First-principles data

compound, symmetry, case, functional, remark, result
carbon (C), "Fd-3m, cubic", "stretched equally in all directions within (110), thickness unconstrained", r²SCAN, -, small-strain biaxial modulus 1275 GPa
the fcc Ir(111) / about 15 Å of melt-quenched TiN / fcc Ir(111) junction, -, "the lowest in energy of 3 small samples, listed from the bottom up, close-packed rows parallel, the two leads aligned", r²SCAN, a learned potential made the glass, average Bader charge per Ti atom in the interlayer 1.79 e; average Bader charge per N atom in the interlayer -1.64 e
gaseous CoCl(tmeda), -, name: chloro(tetramethylethylenediamine)cobalt, binary-encounter-Bethe (BEB) theory on Hartree-Fock orbitals with an ωB97M-V threshold, not checked against measurements; its ionization threshold is unsure; Hartree-Fock's electronic state may differ from DFT's, total EI cross section (50 eV) 23.4 Å²; total EI cross section (70 eV) 25.2 Å²; total EI cross section (100 eV) 24.9 Å²; total EI cross section (200 eV) 20.4 Å²; total EI cross section (500 eV) 12.3 Å²; total EI cross section (1000 eV) 7.59 Å²
bare W(110), -, "reaction Hf(NEtMe)4 → C12H31HfN4* + H* (by C-H scission; Hf(NEtMe)4 = tetrakis(ethylmethylamido)hafnium) at a full inhibitor layer of aniline (bound by aniline → C6H6N* + ½ H2; 2.0 per nm²), 1.48 nm² cell", r2SCAN+rVV10, an unconfirmed saddle, reacting C-H distance at the transition state 1.52 Å; reacting H-W distance at the transition state 1.81 Å; reacting C-W distance at the transition state 2.53 Å
"HfO2 (polar orthorhombic, Pca2_1) with Al on 6.25% of cation sites and O-site vacancies of which 1.56% of O sites are compensating and 3.12% uncompensated", -, "σ = 0, single SQS configuration, Hf30Al2O61", r2SCAN+rVV10, not checked against measurements, K_VRH 219 GPa; Hill-averaged shear modulus 104 GPa
amorphous In-Ga-Zn oxide (In:Ga:Zn = 2:1:2), -, "O vacancy (charge +1; the missing O was bonded to 1 In and 2 Ga; nearest metals Ga at 1.6 Å, Ga at 2.0 Å, In at 2.5 Å, Zn at 3.4 Å and Zn at 3.5 Å)", r²SCAN, not checked against measurements; a learned potential made the glass; the structure isn't a minimum in HSE06; it may ionize in a larger cell; this form is never the stable one in HSE06, "root-mean-square width of the entire electron spin resonance spectrum arising from indium, gallium and hydrogen hyperfine interactions 109.2 mT; standard deviation of the complete electron paramagnetic resonance line shape from hyperfine coupling to all indium, gallium and hydrogen nuclei but the single largest contributor 14.8 mT; PR_spin (fraction of cell, ≈160 atoms) 0.030"
gas-phase ion-pair formation e⁻ + GeH2Ph → GeHPh⁺ + H⁻ + e⁻, -, -, CCSD(T)//ωB97X-D3(BJ), not checked against measurements, thermodynamic energy threshold E_thr at 0 K 9.67 eV
"In-Ga-Zn oxide (amorphous, 1:4:1 metal atomic ratio)", -, "Ga atom (bonded to 4 O; 2.42 Å from the defect) (the higher in coupling of 2 such) at interstitial H (charge -1; as a hydroxyl; nearest metals Ga at 2.4 Å, Ga at 2.4 Å, Ga at 2.4 Å, Ga at 2.5 Å and Ga at 2.8 Å)", r²SCAN, "such values missed their lab check; a learned potential made the glass; it may ionize in a larger cell; metals trap two of the electrons, and in HSE06 such forms are almost never as stable as charge +1", ⁷¹Ga C_Q 6.2 MHz; asymmetry parameter of the nuclear quadrupole interaction 0.11
H-passivated Si(100)-2×1 with each dimer atom bonded to one H, -, "dichlorobis(cyclopentadienyl)hafnium adsorbed, surface cell area 1.18 nm²", ωB97M-V//r2SCAN+rVV10, not checked against measurements, "molecular adsorption energy, E(surface + molecule) − E(surface) − E(molecule) -0.73 eV"
aqueous-phase [B(C6H6O7)(OH)(H2O)], -, "tetrahedral, singlet, ligand bound by 1 alcohol O and 1 carboxyl O, protonated at carboxyl O ×2; ligand, in any protonation state: citrate", ωB97M-V/SMD//B3LYP-D4 with 12 explicit outer waters, -, Σq_IAO(outer H2O) 0.23 e
"bare (010) surface plane of NiSi (Pnma indexing, shortest cell edge along b)", -, "reaction HfCl4 → HfCl3* + Cl* (with further changes of bonds), 10 Pa gas pressure, 1.13 nm² cell", transition-state theory on optB88-vdW//r2SCAN+rVV10, r2SCAN+rVV10 missed its lab check on sticking probabilities; includes a rearrangement of the surface; the slab has a lower form, "Arrhenius parameter Ea for the rate constant from the adsorbed state at 250 °C 0.36 eV; log10 of the rate constant from the adsorbed state in s⁻¹ at 250 °C 9.8; log₁₀ of the forward reaction rate per surface site (s⁻¹) at 250 °C, back reaction ignored 4.1"
gaseous TaF5(NHMe2)⁻, -, "doublet, anion of: (dimethylamine)pentafluorotantalum", ωB97X-D3(BJ), -, shortest distance from the central tantalum atom to a ligand fluorine atom 1.937 Å; longest Ta–F distance from the central atom to a ligand 2.015 Å; r(Ta-N) 2.340 Å; narrowest F–Ta–F angle 89 °; maximum F-Ta-F angle 177 °; θ_min(F–Ta–N) 79 °